First-principles data

According to ωB97X-D3(BJ), an intermediate complex in the ligand exchange HfF4 + BCl3 → HfClF3 + BCl2F in the gas phase (singlet, with both the old and the new bonds) has a r(Hf–F) of the scissile bond of 2.31 Å, a Hf-F MBO (bond broken on reaction) of 0.25, a r(B–Cl) of the scissile bond of 1.90 Å, a B-Cl MBO (bond broken on reaction) of 0.92, a Hf–Cl distance (bond formed in the reaction) of 2.68 Å and a Mayer bond index of the Hf-Cl bond that the reaction creates of 0.43.